Calculated properties

[DFT-HSE06] Ga4AlIn3As6Sb2 (Cm, monoclinic): hole conductivity effective mass (directional harmonic mean) = 0.118 m_0
[PBEsol+D3] Hg2SiGeO6 (R-3, rhombohedral): hole conductivity effective mass (directional harmonic mean) = 2.079 m_0